{"compound": "B2 TlCa", "system": "+1.12% shear deformation between [001] and [110]", "method": "DFT (PBE)", "average nearest-neighbor distance ⟨d_NN⟩ [Å]": 3.363, "min. Ca–1NN distance [Å]": 3.363, "largest Ca–ligand distance in the first coordination shell [Å]": 3.399}